Calculated properties

HfCuInS3 (P2_1/m, No. 11)
functional: PBEsol
remark: doubtful
electron effective mass: 0.64 electron masses

VRu3 (P63/mmc), (0001) surface, 6.3 Å film
functional: r2SCAN
work function: 4.67 eV

Sn2La6NO (Fm-3m, No. 225), carbon atom occupying an oxygen lattice site (CO), 1 out of 4
functional: HSE06
remark: doubtful
density of states within about 0.4 eV of the Fermi level: 0.537 states/eV per atom

SnGaAl4La3O14 (C2, No. 5)
functional: r2SCAN
volume: 12.9 Å³ per atom